DFT results

[GW (G0W0 from PBE)] YScAlN₃ (space group P3m1), (0001) biaxial strain, ε = -2%: calculated band gap = 0.92 eV